GeMnO2 (No. 4)
functional: r2SCAN+U+rVV10
layer exfoliation energy: 37.8 meV Å⁻²
exfoliation energy: 66 meV per atom
ionization potential of the 2D sheet: 5.95 eV
electron affinity of an isolated layer: 3.65 eV